We ran HSE06@PBE on a sheet of Hf3SSe5 in R3 (1 layer) and found that its calculated smallest direct gap is 2.425 eV.